Computed values

## SiFClBr + F⁺ + 2e⁻ channel in the electron ionization of gas-phase SiF2ClBr
ωB97M-V//ωB97X-D3(BJ) results
remark: not checked against measurements
thermochemical reaction threshold ΔE(0 K): 24.14 eV

## β-Si3N4(0001) (NH2: 6.0 nm⁻², NH: 6.0 nm⁻²), band of the bend of NH bonded to two Si (the highest in wavenumber of 3 such; one mode per cell) at the reacting site after the step N-H* + SiMe3Cl → N-SiMe2Cl* + CH4, 1.5 nm² surface cell
PBEsol results
remark: not checked against measurements; the product may have lower forms
surface-normal component of the infrared intensity per cell: 85 km/mol

## CCO adsorbed on Ru(10-15)
r²SCAN+rVV10//rev-vdW-DF2 results
remark: the same calculation in rev-vdW-DF2 missed its lab check
formation energy referenced to gas-phase CH4, H2O and H2: 2.31 eV

## amorphous InGaZnO4 (a-InGaZnO4), Ga atom (bonded to 4 O at 1.82 to 1.92 Å), quenched sample no. 5, free of defects
LAK on r²SCAN geometries results
remark: such values missed their lab check; a learned potential made the glass
⁷¹Ga quadrupole coupling constant (C_Q): -19.3 MHz

## Pd in Fm-3m, W on Pd's site at the 1/2⟨110⟩ edge dislocation, Burgers vector 1/2⟨110⟩, line along ⟨112⟩, glide plane (111), one defect per 9.5 Å of line
PBEsol results
bulk value of the shortest W bond length: 2.7 Å
Löwdin charge of W in the bulk: 0.34 e

## gas-phase reaction AgCl(vtms) → AgCl + SiMe3(vinyl), vtms: vinyltrimethylsilane
ωB97M-V//PBE0-D3(BJ) results
remark: not checked against measurements
BDE_298: 118.4 kJ mol⁻¹
G(products) − G(reactants) at 298 K and 1 bar: 73 kJ mol⁻¹
G(products) − G(reactants) at 500 K and 1 bar: 40 kJ mol⁻¹
G(products) − G(reactants) at 700 K and 1 bar: 7 kJ mol⁻¹

## clean (0001) surface of cobalt, reaction Ru(C6H6)(chd) → Ru(chd)* + C6H6* (Ru(C6H6)(chd) = (benzene)(1,3-cyclohexadiene)ruthenium), surface cell area 0.84 nm²
optB88-vdW//r²SCAN+rVV10 results
remark: not checked against measurements
energy of the adsorbed products relative to the separated reactants, with surface annealing: -2.42 eV

## bare Mo(110), C atom (bonded to 3 H and C) of intact adsorbed butanal, coverage 0.89 per nm²
PBEsol ΔSCF on r²SCAN+rVV10 geometries results
remark: its lab check passed, but had no case like this; the hole is probably overscreened in this small cell
BE(C 1s) relative to the Fermi edge with single-line experimental calibration: 285.04 eV

## dimerized Si(100)-(2×1) surface saturated with one H atom per dimer atom, reaction pyridine → C5H5N* (in which the surface's Si-Si bond parts), surface cell area 1.18 nm²
rev-vdW-DF2//r²SCAN+rVV10 results
remark: not checked against measurements
ΔE, separated reactants → adsorbed products: -0.09 eV

## amorphous Al2O3 with 7.2 OH/nm², reaction O-H* + Ta(NMe2)5 → O-Ta(NMe2)4* + HNMe2 (Ta(NMe2)5 = pentakis(dimethylamido)tantalum), at a gas pressure of 10 Pa, in a 1.11 nm² simulation cell
transition-state theory on r²SCAN+rVV10 results
remark: this method missed its lab check on sticking probabilities; one patch of a glass that a learned potential made; other bonds change too; the slab has a lower form
log10 of the back-reaction rate constant in s⁻¹ at 250 °C: 4.5
log10 of the reactive uptake coefficient at 250 °C: 0.0

## α-quartz SiO2 in P3221, Zr on Si's site next to a vacancy of O, charge -1, spin 1/2, about C1 symmetry, nucleus: Zr with 3 O at 1.98 to 2.01 Å, part of the defect and with the most spin
DD-PBE0 on HSE06 geometries results
remark: hardly checked against measurements for such a metal; much of the isotropic part may be the PAW potential's error; the isotropic part is numerically unsure by about 3 MHz; the orbital term is left out, and may be large; the isotropic part lacks core polarization
isotropic ⁹¹Zr HFCC: 70.8 MHz

## gas-phase ion-pair formation e⁻ + HfCpH → HfCp⁺ + H⁻ + e⁻
B2GP-PLYP-D3(BJ)//ωB97X-D3(BJ) results
remark: not checked against measurements; a ground state's spin is unsure; a structure keeps a stray imaginary mode
thermochemical reaction threshold ΔE(0 K): 8.45 eV

## gaseous SFCl⁺, doublet, cation of: chlorofluorosulfur
ωB97X-D3(BJ) results
sulfur–fluorine distance: 1.533 Å
sulfur–chlorine distance: 1.895 Å
bond angle ∠(Cl–S–F): 104 degrees

## LaF5(OH)³⁻ (aq), S = 0 state in an octahedral environment
ωB97M-V/SMD//B3LYP-D4 with no outer waters results
IAO charge on La: 1.50 e
average IAO charge per F ligand: -0.76 e
intrinsic atomic orbital (IAO) charge of the hydroxo ligand: -0.70 e
partial charge on the most positive H atom from intrinsic atomic orbital analysis: 0.355 e

## gas-phase dissociative electron attachment e⁻ + SiMe2(nBu) → SiMe2 + nBu⁻
CCSD(T)//ωB97X-D3(BJ) results
remark: not checked against measurements
thermochemical reaction threshold ΔE(0 K): 2.52 eV

## splitting of an adsorbed CO species into atomic C and atomic O, both adsorbed on Rh(211)
r²SCAN+rVV10//rev-vdW-DF2 results
remark: the same calculation in rev-vdW-DF2 missed its lab check; the slab's lower magnetic state isn't used
Ea from the adsorbed reactant: 1.67 eV
transition-state energy referenced to the vapor-phase reactant: -0.70 eV